Calculated properties

Ca4MgSe5 (R-3m) | revTPSS (remark: doubtful: it includes the strain energy of another functional's geometry) | energy of formation -2.0 eV/atom
ZnIn4As4Se (R3m) | r²SCAN | energy of formation -0.5 eV/atom
Mg2Pd2Ga (Immm) | PET-OMat-S (machine-learned potential) | energy of formation -0.6 eV/atom
IrRhP2S2 (P2_1) | GGA-PBEsol | energy of formation -0.9 eV/atom